Simulation summary

- monoclinic LiSrVO4 [#14], compare: mixture: PBEsol V_PBEsol 13.37 A^3/atom, energy of formation ΔEf (GGA-PBEsol) -2.718 eV per atom
- La2MgReO6 [R-3]: r2SCAN V/N 12.5 A^3/atom